DFT results

| Compound | Space group | Method | C13 [GPa] | C33 [GPa] | C44 [GPa] | ν_VRH | Longitudinal acoustic velocity (polycrystalline average) [km s⁻¹] | Transverse elastic wave velocity in the polycrystal [km s⁻¹] |
|---|---|---|---|---|---|---|---|---|
| FeNiSe2 | No. 164 | PBE | 85.67 | 198.8 | 26.71 | 0.364 | 4.838 | 2.237 |